Calculated properties

## CoAl₃O₆ in No. 146
r²SCAN results
bulk modulus: 259 GPa

## Na₂HfO₃ in No. 12
r2SCAN+rVV10 results
bulk modulus: 98 GPa

## Zr20Sb12N3Te in P-31m
r²SCAN results
bulk modulus: 115 GPa

## Cs₃Ti₁₂N₁₆ in No. 166
r²SCAN results
bulk modulus: 135 GPa

## Ti3Te2O12 in P312
r²SCAN results
bulk modulus: 129 GPa

## PtZn2Ga in P63/mmc
r2SCAN+rVV10 results
bulk modulus: 140 GPa

## Nb₆PdAu in No. 200
r²SCAN results
bulk modulus: 194 GPa

## ilmenite NaBiO₃ in No. 148
r²SCAN results
bulk modulus: 68 GPa

## PtInPb in No. 216
r²SCAN results
bulk modulus: 88 GPa

## Mg₁₁Zn₄VS₁₆ in No. 139
r²SCAN results
bulk modulus: 85 GPa

## Ti₂₉N₃₅ in No. 87
r²SCAN results
bulk modulus: 255 GPa

## PtCu in No. 187
PBEsol results
bulk modulus: 228 GPa

## Re₄OsC₂ in No. 194
r²SCAN results
bulk modulus: 422 GPa

## KAsS₂ in No. 148
r2SCAN+rVV10 results
bulk modulus: 17 GPa

## Pr2IrAg in P21/m
r²SCAN results
bulk modulus: 66 GPa

## Li₁₇Zr₉N₁₈ in No. 156
r²SCAN results
bulk modulus: 143 GPa

## Sr₂Si₅N₈ in No. 31
r²SCAN results
bulk modulus: 169 GPa

## La6Th2Ru13Os3 in R-3m
r²SCAN results
bulk modulus: 161 GPa

## Sc₃AsS₃ in No. 221
r2SCAN+rVV10 results
bulk modulus: 93 GPa

## MgCdIn2As2Te2 in Pmn21
r²SCAN results
bulk modulus: 47 GPa

## ZrTcN₃ in No. 63
r²SCAN results
bulk modulus: 274 GPa

## Sr₆ThO₈ in No. 225
r²SCAN results
bulk modulus: 82 GPa

## Ba₂Ti₆O₁₃ in No. 12
r2SCAN+U+rVV10 results
bulk modulus: 141 GPa

## hexagonal CaAl₂O₄
r²SCAN results
bulk modulus: 85 GPa